Calculated properties

With r2SCAN, we obtain for the cubic Laves phase erbium dialuminide (110) surface (top layer a half-occupied layer of Al, then ErAl) a perpendicular relaxation of the outermost aluminum atoms away from the slab's central plane of -0.17 Å.

Calculations on the NiAs-type chromium(II) selenide (0001) surface (P63/mmc) (top layer a half-occupied layer of Se, then Cr) with r2SCAN yield a perpendicular relaxation of the outermost selenium atoms away from the slab's central plane of -0.18 Å.

Calculations on the SnZnTb (10-10) surface (P63/mmc) (top layer a half-occupied layer of Tb, then ZnSn) with r2SCAN yield a perpendicular relaxation of the outermost terbium atoms away from the slab's central plane of -0.36 Å.

With r2SCAN+U, we obtain for the (010) surface of La2NiO3F2 (Cccm) (ending in half a plane of O over F) a perpendicular relaxation of the outermost oxygen atoms away from the slab's central plane of -0.27 Å.

Calculations on the C14H20CoCuN4O12 (100) surface (P-1) (top layer O, then H and HO) with r2SCAN+rVV10 yield a perpendicular relaxation of the outermost oxygen atoms away from the slab's central plane of -0.30 Å.

With r2SCAN, we obtain for the ScY3O6 (111) surface (Ia-3) (top layer 3 O, then 3 O and 3 O) a perpendicular relaxation of the outermost oxygen atoms away from the slab's central plane of -0.07 Å.

Calculations on the (010) surface of Ca5Sn2As6 (Pbam) (ending in Ca over As) with r2SCAN+rVV10 yield a perpendicular relaxation of the outermost calcium atoms away from the slab's central plane of -0.04 Å.

Calculations on the AsPO5 (010) surface (P212121) (top layer O, then O and As) with r2SCAN yield a perpendicular relaxation of the outermost oxygen atoms away from the slab's central plane of 0.00 Å.

With r2SCAN, we obtain for the (10-10) surface of MgSiTeO6 (P-31c) (ending in SiO2 (out of SiTeO2) over 2 O, Te (out of SiTeO2) and 2 O) a perpendicular relaxation of the outermost oxygen atoms away from the slab's central plane of 0.11 Å and a perpendicular relaxation of the outermost silicon atoms away from the slab's central plane of -0.45 Å.

With r2SCAN, we obtain for the ScPdF6 (10-1) surface (P-1) (top layer F, then 2 F) a perpendicular relaxation of the outermost fluorine atoms away from the slab's central plane of -0.14 Å.

With r2SCAN, we obtain for the Hg3Li (10-10) surface (P63/mmc) (top layer 2 Hg, then LiHg) a perpendicular relaxation of the outermost mercury atoms away from the slab's central plane of -0.07 Å.

With r2SCAN, we obtain for the (001) surface of SrRh2O4 (Pmmn) (ending in half a plane of O over half a plane of Rh, Sr, half a plane of O and 4 O) a perpendicular relaxation of the outermost oxygen atoms away from the slab's central plane of -0.15 Å.

With r2SCAN+rVV10, we obtain for the (001) surface of K2ReOCl5 (potassium oxopentachlororhenate(V)) (Pnma) (top layer Cl, then O, Cl and Cl) a perpendicular relaxation of the outermost chlorine atoms away from the slab's central plane of -0.10 Å.

With r2SCAN, we obtain for the ErSF (001) surface (P4/nmm) (top layer S, then Er) a perpendicular relaxation of the outermost sulfur atoms away from the slab's central plane of 0.09 Å.

Calculations on the Ir2ScY (100) surface (P4/mmm) (top layer a half-occupied layer of Ir, then YSc) with r2SCAN yield a perpendicular relaxation of the outermost iridium atoms away from the slab's central plane of -0.36 Å.

Calculations on the (100) surface of La (lanthanum) (Im-3m) (top layer La, then La) with r2SCAN yield a perpendicular relaxation of the outermost lanthanum atoms away from the slab's central plane of 0.32 Å.

With r2SCAN+rVV10, we obtain for the (0001) surface of RbTmS2 (R-3m) (ending in half a plane of Rb over S) (remark: The ionisation energy lies outside the usual range, so it may be wrong) a perpendicular relaxation of the outermost rubidium atoms away from the slab's central plane of -0.32 Å.

With r2SCAN, we obtain for the chalcopyrite cadmium silicon arsenide (001) surface (I-42d) (top layer a half-occupied layer of As, then CdSi) a perpendicular relaxation of the outermost arsenic atoms away from the slab's central plane of 0.17 Å.

With r2SCAN+rVV10, we obtain for the C16H6O8Zn2 (001) surface (C2/c) (top layer 2 H, then Zn) a perpendicular relaxation of the outermost hydrogen atoms away from the slab's central plane of 0.06 Å.

Calculations on the (0001) surface of 1T-ZrTe2 (P-3m1) (ending in Te over Zr) with r2SCAN+rVV10 yield a perpendicular relaxation of the outermost tellurium atoms away from the slab's central plane of 0.02 Å.

Calculations on the (10-1) surface of NbO2 (P21/c) (ending in O over O and Nb) with r2SCAN yield a perpendicular relaxation of the outermost oxygen atoms away from the slab's central plane of -0.03 Å.

With r2SCAN, we obtain for the rocksalt scandium monoselenide (110) surface (top layer ScSe, then ScSe) a perpendicular relaxation of the outermost scandium atoms away from the slab's central plane of -0.30 Å and a perpendicular relaxation of the outermost selenium atoms away from the slab's central plane of 0.14 Å.

With r2SCAN, we obtain for the (001) surface of YGe (Pnma) (ending in Y over Ge) a perpendicular relaxation of the outermost yttrium atoms away from the slab's central plane of -0.11 Å.

Calculations on the Cd3Tm (010) surface (Cmcm) (top layer 2 Cd, then Tm) with r2SCAN yield a perpendicular relaxation of the outermost cadmium atoms away from the slab's central plane of -0.09 Å.